Computed values

Y3AgGa12 in P4/mmm, neutral Ag-on-Y antisite (site 1 of 2), 32-atom cell
functional: r2SCAN+D3(BJ)-ATM
average DOS within approximately ±0.4 eV of the Fermi level: 0.345 states/eV per atom